Simulation summary

| Formula | Symmetry | Case | Functional | Calculated smallest direct gap [eV] |
|---|---|---|---|---|
| ordered Rb0.5K0.5BaSb | P-6m2 | lattice parameters set to CsKBa2Sb2 values | MN12-SX | 0.846 |
| Mg2PN3 | Cmc21 | +2.4% biaxial strain in the (100) plane | r2SCAN meta-GGA | 4.972 |